Simulation summary

1. Ag3Sb in Pmmn, +1.5% biaxial strain in the (010) plane: PET-OMat-S (machine-learned potential) lowest optical phonon at the zone centre (negative if imaginary) 18.66 cm⁻¹
2. Ga2Cu2ScY in P-3m1, at 3 gigapascals: HSE06 lowest optical phonon at the zone centre (negative if imaginary) 91.89 cm⁻¹
3. rocksalt TiC in Fm-3m, -0.75% [001] uniaxial strain: HSE06 lowest optical phonon at the zone centre (negative if imaginary) 525.7 cm⁻¹
4. PtPdSc2Ca in Cmcm: PET-MAD-S 1.6 (machine-learned potential) lowest optical phonon at the zone centre (negative if imaginary) 46.45 cm⁻¹
5. NiSc2As in Amm2, (001)-plane biaxial strain: -3%: r²SCAN lowest optical phonon at the zone centre (negative if imaginary) 140.7 cm⁻¹
6. Ni2Ga2Sn in P-3m1: PET-OMat-S (machine-learned potential) lowest optical phonon at the zone centre (negative if imaginary) 76.45 cm⁻¹
7. MgSiO3 in R32, at 8 gigapascals: r²SCAN lowest optical phonon at the zone centre (negative if imaginary) 249.7 cm⁻¹, mean lattice thermal conductivity at 300 K 25.09 W/(m K), lattice thermal conductivity across the c axis at 300 K 22.57 W/(m K), lattice thermal conductivity along the c axis at 300 K 30.15 W/(m K), mean lattice thermal conductivity at 300 K with a single isotope of each element 25.46 W/(m K) [measured: MgSiO3 (enstatite, Pbca) at ambient pressure: thermal conductivity = 4.34 W/(m K) (293 K), thermal conductivity = 4.5 W/(m K) (298 K, average of literature measurements, mostly 20-35 C)]
8. TaVGa in Imma: MACE-MPA-0 (machine-learned potential) lowest optical phonon at the zone centre (negative if imaginary) 87.36 cm⁻¹